DFT results

When a C atom occupying an O lattice site adjacent to a Ta atom occupying a Zr lattice site in monoclinic ZrO₂ in P2₁/c (charge 0, spin 1/2, on the O site with 4 Zr at a mean 2.21 Å, about C1 symmetry, nucleus: Zr with 6 O at 2.04 to 2.29 Å and 1 C at 2.35 Å, 2.35 Å from the atom with the most spin) is calculated with DFT-HSE06 (remark: hardly checked against measurements for such a metal; this charge is never the stable one; the isotropic part is numerically unsure by about 3 MHz; the isotropic part lacks core polarization), the zirconium-91 principal hyperfine coupling (smallest in magnitude) is -44.7 MHz, the ⁹¹Zr hyperfine interaction tensor eigenvalue of second-largest magnitude is -47.5 MHz and the ⁹¹Zr hyperfine interaction tensor eigenvalue of greatest magnitude is -89.7 MHz.
When a Cr atom occupying a Hf lattice site in ordered Hf₀.₅Zr₀.₅O₂ in Pc (polar orthorhombic phase, Hf and Zr in alternate (001) planes, charge -2, spin 2, about C1 symmetry, nucleus: Zr with 7 O at 2.05 to 2.24 Å, 3.39 Å from the atom with the most spin) is calculated with DFT-HSE06 (remark: hardly checked against measurements for such a metal; the isotropic part is numerically unsure by about 3 MHz; the isotropic part lacks core polarization), the zirconium-91 principal hyperfine coupling (smallest in magnitude) is -0.72 MHz, the ⁹¹Zr hyperfine interaction tensor eigenvalue of second-largest magnitude is -0.81 MHz and the ⁹¹Zr hyperfine interaction tensor eigenvalue of greatest magnitude is -1.32 MHz.
We ran DFT-HSE06 on N on O's site next to Zr on Hf's site in HfO2 in Pca21 (charge 0, spin 1/2, on the O site with 3 Hf at a mean 2.10 Å, about C1 symmetry, nucleus: Zr with 6 O at 2.04 to 2.24 Å and 1 N at 2.19 Å, part of the defect, 2.19 Å from the atom with the most spin) (remark: the isotropic part is numerically unsure by about 3 MHz; the electron may be partly the host's own; the isotropic part lacks core polarization) and found that its zirconium-91 principal hyperfine coupling (smallest in magnitude) is 7.57 MHz, its ⁹¹Zr hyperfine interaction tensor eigenvalue of second-largest magnitude is 9.30 MHz and its ⁹¹Zr hyperfine interaction tensor eigenvalue of greatest magnitude is 10.4 MHz.
When a vacancy of O next to a vacancy of Si in ZrSiO4 in I41/amd (charge -3, spin 1/2, about Cs symmetry, nucleus: Zr with 7 O at 2.00 to 2.36 Å, 3.71 Å from the atom with the most spin) is calculated with DFT-HSE06 (remark: hardly checked against measurements for such a metal; much of the isotropic part may be the PAW potential's error; the isotropic part is numerically unsure by about 3 MHz; the orbital term is left out, and may be large; the isotropic part lacks core polarization), the zirconium-91 principal hyperfine coupling (smallest in magnitude) is -12.0 MHz, the ⁹¹Zr hyperfine interaction tensor eigenvalue of second-largest magnitude is -17.4 MHz and the ⁹¹Zr hyperfine interaction tensor eigenvalue of greatest magnitude is -37.9 MHz.